## Cs2CuMnS2Se2 (Fdd2, No. 43)
HSE06 results
calculated minimum direct band gap: 0.82 eV
calculated band gap in the presence of spin-orbit coupling: 0.75 eV

## BH10Li4N3 (I213, No. 199)
HSE06 results
calculated minimum direct band gap: 5.30 eV

## P15S2 (Pc, No. 7)
HSE06 results
calculated minimum direct band gap: 1.10 eV

## lead oxide (PbO2) (I4/m, No. 87)
HSE06 results
calculated minimum direct band gap: 1.62 eV
calculated band gap in the presence of spin-orbit coupling: 1.49 eV
volumetric mass density: 7.61 g cm⁻³
formation energy ΔEcp relative to the most competing phases: 68 meV per atom
measured: PbO2 (P42/mnm): density = 9.4 g/cm³ (298 K); PbO2 (β, P42/mnm): optical gap = 1.7 eV